r²SCAN+D3(BJ) predicts that Zr2Ta2Rh(101) (I4/mmm) (9.7 Å film) has a D(E) averaged from about 0.2 eV below to about 0.2 eV above EF of 0.877 states/eV per atom.
DFT (LDA) predicts that a sheet of Zr3TiTe8 (R-3m) (3 layers) (remark: doubtful) has a D(E) averaged from about 0.2 eV below to about 0.2 eV above EF of 0.308 states/eV per atom.
HSEsol gives a (100) film of Rb2MgHF3 (about 10 Å thick ({100} on the underlying tetragonal axes), with Cs for the outermost Rb) a calculated min. direct gap of 4.219 eV.
PBEsol+DMFT gives Sc3TiCo16Au4 (P-43m) a calculated energy gap of 0.00 eV.
r²SCAN+D4 gives the neutral I vacancy in a sheet of CdI2 (cadmium diiodide) (36-atom cell) a calculated maximum gap around the Fermi energy of 2.833 eV and a calculated energy gap between occupied and unoccupied states of 0.000 eV.
DFT (PBEsol) gives Cu7Au (P-6m2) a formation energy per atom of 0.00 eV/atom.
WC predicts that the (001) surface of NbMoSi (Pnma) (16.1 Å film) (remark: doubtful: it includes the strain energy of another functional's geometry) has a surface energy γ of 2.61 J m-2.
DFT (PBEsol) predicts that InAl3Sb4 (R3m) has a V/N of 30.6 Å³/atom.
DFT (PBEsol) gives a slab cut parallel to the (001) plane of InSn2 (about 7 Å thick, with Sb for the outermost Sn) a workfunction of 4.55 eV.
hybrid DFT (HSE06) gives Co9PdB4P2 (Cmme) (middle pair) a D(E) averaged from about 0.4 eV below to about 0.4 eV above EF of 0.188 states/eV per atom, a spin polarization near the Fermi level of 8.82 %, a total spin moment per cell of 23.13 Bohr magnetons and a largest local spin magnetic moment μ_spin of 1.489 Bohr magnetons.
MS1 predicts that W incorporated on the Re sublattice in K4Re2OCl10 (Fmmm) (1 in 4) (remark: not the ground state; doubtful: it includes the strain energy of another functional's geometry) has a ΔE_sub of -1.40 eV.
r²SCAN+D3(BJ) predicts that vanadium incorporated on the Ta sublattice (4-fold site) in Ta2W2S7Te (P1) (1 in 4) has a D(E) averaged from about 0.4 eV below to about 0.4 eV above EF of 0.386 states/eV per atom, a spin polarization near the Fermi level of -10.60 %, a total spin moment per cell of 1.941 Bohr magnetons and a largest local spin magnetic moment μ_spin of 1.116 Bohr magnetons.